Calculations on a surface Al atom (bonded to 3 N, and to C of the adsorbate; level with the adsorbate-free surface's top heavy atom) beside reacted AlEt3 (split into C4H10Al (on Al and N) and C2H5 (on Al)) on clean (10-10)-oriented AlN surface (adsorbed at an areal density of 1.08/nm²) with r2SCAN ΔSCF on r2SCAN+rVV10 geometries (remark: its lab check passed, but had no case like this; other products may be lower) yield an Al 2p3/2 chemical shift referenced to the substrate's own Al 2p3/2 line of 0.89 eV, a ΔBE_initial(Al 2p3/2) vs. substrate peak of 0.81 eV and a final-state contribution to the Al 2p3/2 core-level shift relative to the substrate peak of 0.08 eV.

Calculations on a surface Al atom (bonded to 3 O, and to O of the adsorbate; 0.5 Å above the adsorbate-free surface's top heavy atom) beside intact adsorbed HCHO on bare alpha-Al2O3 (0001) (adsorbed at an areal density of 0.73/nm²) with r2SCAN ΔSCF on r2SCAN+rVV10 geometries yield an Al 2p3/2 chemical shift referenced to the substrate's own Al 2p3/2 line of -0.19 eV, a ΔBE_initial(Al 2p3/2) vs. substrate peak of -0.69 eV and a final-state contribution to the Al 2p3/2 core-level shift relative to the substrate peak of 0.50 eV.